Computed values

GGA-PBEsol gives a single Hf adatom on the Ir(111) surface (remark: the same calculation in r2SCAN+rVV10 missed its lab check on metal adatoms) an adsorption energy from the free atom (negative if bound) of -8.357 eV. RPBE//rev-vdW-DF2 gives breakdown of SiH₃CH₃ already adsorbed on tungsten (110) into CH₃* and SiH₃* (remark: it probably has a faster way to split) an activation barrier from the adsorbed reactant of 1.21 eV and an energy of the transition state relative to the gas-phase reactant of -0.94 eV. r2SCAN ΔSCF on r2SCAN+rVV10 geometries predicts that an F atom (bonded to Mo, and to Hf of the surface) of intact adsorbed MoF6 on hydroxyl-covered monoclinic HfO₂(001) with a bridging OH density of 7.6 × 10¹⁴ cm⁻² (coverage 0.95 × 10¹⁴ cm⁻²) (remark: not checked against measurements; at best metastable, as a reacted form is lower) has a core-level F 1s binding-energy shift (relative to F bonded to Mo in gaseous MoF6) of -3.11 eV, an initial-state part of the F 1s shift (relative to F bonded to Mo in gaseous MoF6) of -1.96 eV and a final-state (screening) part of the F 1s shift (relative to F bonded to Mo in gaseous MoF6) of -1.15 eV. ωB97M-V/SMD//B3LYP-D4 predicts that the second intermediate in the aqueous cleavage of the Ge-Ge bond of GeH2(GeH3)-GeH3 (a cluster model of germanium) by F⁻ (2 further explicit waters, etchant at 1 mol/L, direct path with no adduct; at this point: with the bond broken and a new group on the center) has an intrinsic atomic orbital charge on the central Ge of 0.71 e and an intrinsic atomic orbital charge on the leaving Ge of -0.40 e. harmonic transition-state theory on r2SCAN+rVV10//rev-vdW-DF2 predicts that AlH₂(CH₃)* dissociation to AlH₂* + CH₃* on Ni₂Al₃(101̄1)-Al (remark: the same calculation in rev-vdW-DF2 missed its lab check on barriers) has a log10 of the forward rate constant in s⁻¹ (200 °C) of 4.1, a log10 of the forward rate constant in s⁻¹ (300 °C) of 5.5, a log10 of the forward rate constant in s⁻¹ (400 °C) of 6.5, a log10 of the backward rate constant in s⁻¹ (300 °C, per site at unit coverages) of 6.6 and a log10 of the reaction probability per collision from the gas (300 °C) of 0.0. r²SCAN gives diffusion of interstitial Al in RuSi (ruthenium monosilicide) [Pm3̄m] a magnetic moment of Al (in the lowest state) of 0 μB, a relaxation volume (in the lowest state) of 25.3 Å³, a shortest Al-Ru distance (in the lowest state) of 2.59 Å and a shortest Al-Si distance (in the lowest state) of 2.70 Å. GGA-PBEsol gives a 3-atom Nb cluster on bare rutile TiO2(110) (lowest form found, unreacted with the surface) (remark: the same calculation in r2SCAN+rVV10 missed its lab check; rests on an intact structure that is metastable against reacting with the surface; the program warned about an electronic state; depends on the slab's thickness) a binding energy per atom against free atoms (positive if bound) of 5.99 eV. HISS predicts that N at the Si site with added H near the SiO₂/Si(001) interface, interface structure 3 (Si side of interface 1, d = 3.9 Å) (remark: one site in one model; not checked against measurements) has a binding energy (positive if bound) relative to a free H atom (charge 0 before and after) of 3.33 eV, a binding energy (positive if bound) relative to a free H atom (Fermi level at the VBM of Si) of 3.28 eV, a binding energy (positive if bound) relative to a free H atom (Fermi level at mid-gap of Si) of 3.33 eV and a binding energy (positive if bound) relative to a free H atom (Fermi level at the CBM of Si) of 2.94 eV. HSE06 on r2SCAN geometries gives an O atom (bonded to 2 In and 2 Ga; 3.00 Å from the defect) at interstitial H (charge -1; as H on metal; nearest metals In at 1.8 Å, Ga at 2.5 Å, Ga at 2.8 Å, Ga at 2.9 Å and Ga at 3.0 Å) in amorphous In-Ga oxide (In:Ga = 2:1) (remark: such values missed their lab check; a learned potential made the glass; usually not the lowest form at this charge; includes a lasting rearrangement of the glass) a quadrupole coupling C_Q of ¹⁷O of -2.56 MHz. PBE0-D3(BJ)//ωB97X-D3(BJ) gives the gas-phase reaction Ta(CH₃)₂Cl₃ + HCl → Ta(CH₃)Cl₄ + CH₄ (remark: the same calculation in ωB97M-V missed its lab check on activation energies) an activation enthalpy at 298 K (from separated reactants, singlet path) of 20.0 kJ/mol. rev-vdW-DF2 gives a bilayer of GaSe-type GaInS2 (S-Ga-In-S from the bottom) on HfSe2 midway between AbC AbbA and AbC BccB stacking (stacking listed bottom to top, anions in uppercase, layers strained to a common in-plane lattice constant) (remark: not checked against measurements; sensitive to the choice of valence shells) an energy relative to AbC AbbA stacking of 26.18 meV per unit cell and an interlayer spacing between the facing atomic planes of 3.198 Å. r²SCAN predicts that an In atom (neighbours O at 2.03, 2.13, 2.21, 2.24, 2.36 and 2.43 Å; nearest metal Ga at 3.07 Å) in amorphous In-Ga oxide (In:Ga = 1:5) (defect-free, quenched sample 8) (remark: not checked against measurements; a learned potential made the glass) has an initial-state In 1s binding-energy shift (relative to its element's mean in the defect-free film) of 0.32 eV. rev-vdW-DF2 on r2SCAN+rVV10 geometries gives the reaction Sn-O + NH3 → Sn-NH2 + H-O of one molecule with one Sn-O bond in SnO₂ with an amorphous structure (for cleavage of one 2.01 Å bond selected for a low transition-state energy, where the attacked Sn has 6 O neighbors and the departing O has 3 Sn neighbors, with angles of 132° and 138° to the bond at that O) (remark: not checked against measurements; a learned potential made the glass; other bonds change too; the search is unsure in glasses with a metal) an energy of the molecule beside the bond before it reacts (relative to the free gas and the empty glass) of 0.11 eV. r²SCAN predicts that the La_Ca-La_Ca associate in fluorite calcium fluoride (lowest-energy configuration for each charge state) (remark: the supercell may bias an open shell's anisotropy; not checked against measurements) has a lowest principal value of the elastic dipole (positive if it expands the crystal) (charge +1, Fermi level at the valence band top) of 10.4 eV, a middle principal value of the elastic dipole (positive if it expands the crystal) (charge +1, Fermi level at the valence band top) of 12.4 eV and a highest principal value of the elastic dipole (positive if it expands the crystal) (charge +1, Fermi level at the valence band top) of 14.3 eV. r²SCAN gives Rh on Ga's site in zinc-blende GaP [F-43m] (net spin 0 μB at charge +2 and 1 μB at charge +1) (remark: one charge would lose its carrier to a band; such barriers missed their lab check, and real ones can be far lower) a classical capture barrier from the configuration-coordinate curves (hole capture at charge +1) of 0.05 eV and a Marcus capture barrier (hole capture at charge +1) of 0.04 eV. HSE predicts that the F_O-Hf_Si associate in low quartz (silicon dioxide) (charge 0, spin 1/2, about C1 symmetry, nucleus: Si with 3 O at 1.61 to 1.62 Å, with the most spin) (remark: this charge is never the stable one; the isotropic part lacks core polarization) has a principal ²⁹Si hyperfine value (smallest in size) of -688 MHz, a principal ²⁹Si hyperfine value (middle in size) of -691 MHz and a principal ²⁹Si hyperfine value (largest in size) of -816 MHz.